Crystal	Space group	System	Theory	Remark	Result
orthorhombic RbV2O5	Pmmn	-	r2SCAN meta-GGA	-	calculated density 3.580 g/cm3; ⟨d_NN⟩ 1.880 Å; lattice parameter a 3.682 Å; unit-cell edge length b 11.06 Å; length of lattice vector c 6.089 Å; average nearest-neighbor distance at the 8-coordinate Rb site 2.966 Å
orthorhombic GeSi5	Imm2	uniaxial strain ε = +3% along [001]	DFT (PBEsol)	-	strain energy E_s 6.775 meV per atom; applied uniaxial stress (σ > 0 for tension) 3.614 GPa
triclinic TiSi2GeO8	P-1	lattice fixed to that of SnSi2GeO8	r2SCAN meta-GGA	doubtful	conduction-band effective mass 2.38 m0
Pt3S2Se4	C2/m	-	rev-vdW-DF2	-	density of states within about 0.2 eV of the Fermi energy 0.163 states/eV per atom